[LDA] W₂NbVC₂ [Pm, No. 6], lattice fixed to that of TaNbW₂C₂: density of states within about 0.2 eV of the Fermi level = 0.470 states/eV per atom
[PBEsol] PtAsS [Pmn2₁, No. 31]: longitudinal speed of sound in a polycrystal = 4.527 km/s, transverse speed of sound in a polycrystal = 2.037 km/s, elastic Debye temperature = 260.5 K